DFT results

We ran ωB97M-V//ωB97X-D3(BJ) on gaseous HfF2(NMe2)2 (name: bis(dimethylamido)difluorohafnium) and found that its proportion of N 2p character in the vertically ionised molecular orbital is 68 %, its proportion of H 1s character in the vertically ionised molecular orbital is 18 %, its proportion of Hf 5d character in the vertically ionised molecular orbital is 7 % and its hole-orbital RMS radius (vertical ionisation) is 1.5 Å.
When gaseous AlH(NMe2)2 (name: bis(dimethylamido)hydridoaluminium) is calculated with ωB97M-V//ωB97X-D3(BJ), the proportion of N 2p character in the vertically ionised molecular orbital is 77 %, the proportion of H 1s character in the vertically ionised molecular orbital is 19 % and the hole-orbital RMS radius (vertical ionisation) is 2.3 Å.
When gaseous BMe2(NEtMe) (name: (ethylmethylamino)dimethylborane) is calculated with ωB97M-V//ωB97X-D3(BJ), the proportion of N 2p character in the vertically ionised molecular orbital is 62 %, the proportion of H 1s character in the vertically ionised molecular orbital is 15 %, the proportion of C 2p character in the vertically ionised molecular orbital is 11 %, the proportion of B 2p character in the vertically ionised molecular orbital is 10 % and the hole-orbital RMS radius (vertical ionisation) is 1.6 Å.
When gaseous Zn(OH)(Me-amd) (name: (N,N'-dimethylacetamidinato)(hydroxo)zinc) is calculated with ωB97M-V//ωB97X-D3(BJ), the proportion of N 2p character in the vertically ionised molecular orbital is 86 %, the proportion of H 1s character in the vertically ionised molecular orbital is 10 % and the hole-orbital RMS radius (vertical ionisation) is 1.8 Å.